Task: estimate the HSE06@PBE result for an atomically thin sheet of Ba3ICl5 (lattice fixed to that of Pb3ICl5).
Answer: calculated lowest direct bandgap 5.322 eV

Experiment gives unstrained GaS (phase not stated) a band gap of 2.53 eV (single crystal, 298 K, indirect).
Q: What does GW (G₀W₀@PBE) give for GaS (gallium monosulfide) (P-6m2, #187) (biaxially strained by -1.5% in the (0001) plane)?
A: The calculated energy gap is 2.47 eV.

Task: estimate the MACE-MPA-0+D3(BJ) (machine-learned potential) result for ordered Ge0.5Si0.5S2 (I-4, #82).
Answer: single-crystal elastic constant C44 30.38 GPa, Poisson's ratio νH in the Hill approximation 0.234, isotropic aggregate VP 4.550 km s⁻¹, isotropic aggregate VS 2.681 km s⁻¹ and θD from the mean sound velocity 314.4 K

Q: What does DFT-LDA give for cubic perovskite rubidium trifluoromanganate (uniaxial strain ε = +3% along [110])?
A: The atomic volume is 14.1 Å³ per atom.

Q: What does AM05 give for AgPt (P-6m2, #187) (uniaxial strain ε = +0.75% along [0001])?
A: The atomic volume is 15.7 Å³ per atom.

Task: estimate the DFT (PBEsol) result for CuCoNb (Imma, #74) (uniaxial strain ε = -1.2% along [001]).
Answer: lattice parameter a 4.707 Å, unit cell dimension b 4.851 Å, c 6.674 Å, theoretical density 9.388 g/cm3, avg. NN distance rNN 2.496 Å and smallest first-neighbour distance of copper 2.354 Å

Task: estimate the DFT (PBEsol) result for Cd2CaP2 (P-3m1, #164) (+1.6% strain along the [11-20] axis, no transverse cell relaxation).
Answer: avg. NN distance rNN 2.679 Å, smallest first-neighbour distance of cadmium 2.608 Å and longest Cd bond length in the first coordination shell 3.137 Å

Q: What does PW91 give for Zn6SSe3Te2 (P3m1, #156) (at p = 3 GPa)?
A: The CBM effective mass is 0.10 m_0.

Task: estimate the DFT (PBE) result for Al2AsSb (P3m1) (+1.5% uniaxial strain along [1-100]).
Answer: mean transverse strain ε_trans -0.346 %

Q: What does DFT (PBEsol) give for SnGeSeS3 (P1) (-1% uniaxial strain along [001])?
A: The lattice parameter a is 5.709 Å, the unit cell dimension b is 5.814 Å, the c is 6.167 Å, the theoretical density is 3.869 g/cm3, the avg. NN distance rNN is 2.286 Å and the smallest first-neighbour distance of tin is 2.421 Å.

Task: estimate the MACE-MPA-0 (machine-learned potential) result for YTe (P-6m2) (+1.5% biaxial strain in the (0001) plane) (remark: without LO-TO splitting).
Answer: highest-frequency Γ mode without LO–TO splitting 136 cm-1

Task: estimate the DFT (PBE) result for FePtNi2 (P-3m1).
Answer: DOS near EF (about ±0.2 eV) 1.174 states/eV per atom, mean carrier speed at the Fermi energy 2.873 10⁵ m/s, electron spin polarization in an energy window around EF -66.52 %, maximum spin magnetic moment on a single atom 2.756 Bohr magnetons, Drude plasma energy ħω_p averaged over directions 6.046 eV and in-plane Drude plasma frequency 6.672 eV

Task: estimate the DFT (PBE) result for Ga6P3AsSb2 (Pm, #6) (remark: doubtful: it includes the strain energy of another functional's geometry).
Answer: formation energy -0.26 eV/atom

Q: What does r2SCAN meta-GGA give for RbOH (rubidium hydroxide) (Cmcm, #63) ([010], [001] shear strain component = +4.5%)?
A: The CBM effective mass is 0.45 m_0.

Q: What does PBE+D3(BJ) give for ordered AsSbSe0.5Te2.5 (Pm, #6) (biaxially strained by +1% in the (001) plane)?
A: The longest As bond length in the first coordination shell is 3.107 Å and the out-of-plane strain normal to (001) is -1.092 %.

Q: What does MACE-MPA-0 (machine-learned potential) give for Ga2InAs2Sb (P3m1, #156) (biaxially strained by +3% in the (0001) plane)?
A: The strain energy per atom is 15.69 meV atom⁻¹ and the mean biaxial stress (tension positive) is 2.898 GPa.